Within r²SCAN+rVV10, tetragonal Cs4Au3F (No. 119) is found to have a calculated VBM–CBM gap of 1.78 eV.
Within r2SCAN, monoclinic AgPI2F6 (No. 10) is found to have a calculated VBM–CBM gap of 0.39 eV.
rhombohedral Ag3F2 (No. 148) was studied in HSE06, where its calculated VBM–CBM gap equals 2.18 eV.
monoclinic NaCoTi2O6 (No. 8) (no spin) was studied in r²SCAN+U, where its calculated VBM–CBM gap equals 3.10 eV.